Calculated properties

## tetragonal copper magnesium oxide Cu₂Mg₇O₉ [I4/mmm]
HSE06 results
theoretical E_g^dir: 3.23 eV
density: 4.34 g/cc
energy relative to the most stable decomposition products: 38 meV per atom

## Ca2SnS4 [Pbam]
HSE06 results
theoretical E_g^dir: 1.78 eV